Computed values

At the PBEsol level, the band of the Si-O stretch of OH bonded to Si (mixed with the motion of the slab's own bonds; the lower in wavenumber of 2 such; one mode per cell) at the reacting site after the step O-SiMe3* + ZrCl4 → O-ZrCl3* + SiMe3Cl (earlier: SiMe3(NMe2) binds at O-H and loses NMe2 as HNMe2) on α-cristobalite SiO2(101) surface with 4.9 single silanol groups per nm² (1.6 nm² supercell) (remark: such values missed their lab check in r2SCAN+rVV10; the product may have lower forms) shows a harmonic wavenumber of 913 cm-1.